Computed values

| crystal | case | functional | remark | donor ionization energy (1+/0) [eV] | (0/1-) CTL below the CBM [eV] | (1+/0) CTL above the VBM [eV] | acceptor ionization energy (0/1-) [eV] |
|---|---|---|---|---|---|---|---|
| N on O's site in amorphous InGaZnO4 (cooled at 270 K/ps) | at an O site originally bonded to Ga at 1.87 Å, Ga at 1.92 Å, In at 2.18 Å, Zn at 2.22 Å | DD-PBE0 | a learned potential made the glass; not checked against measurements, and a related check on crystals missed; a single hole may be bound too weakly; one site in one model; may include the glass's own relaxation | 1.26 | 1.38 | 2.02 | 1.90 |